Computed values

Within r2SCAN, a near-interface V_Ga-H defect in an Al$_{2}$O$_{3}$/As-terminated In$_{0.5}$Ga$_{0.5}$As(001) stack (depth 5.4 Å in the In$_{0.5}$Ga$_{0.5}$As, upper As-terminated (001) face against Al$_{2}$O$_{3}$, interface 1) (remark: one site in one model; the defect moves or rebonds away from this site; not checked against measurements) is found to have a H binding energy (positive if bound) relative to interstitial H 9.1 Å into In$_{0.5}$Ga$_{0.5}$As, Fermi level at the In$_{0.5}$Ga$_{0.5}$As VBM of 0.55 eV, an energy gained by moving H from an interstitial site 9.1 Å into In$_{0.5}$Ga$_{0.5}$As to the bound site, E$_{F}$ at the gap centre of In$_{0.5}$Ga$_{0.5}$As of 0.85 eV and an energy to release H into an interstitial site 9.1 Å into In$_{0.5}$Ga$_{0.5}$As, Fermi level at the In$_{0.5}$Ga$_{0.5}$As conduction-band minimum of 1.23 eV.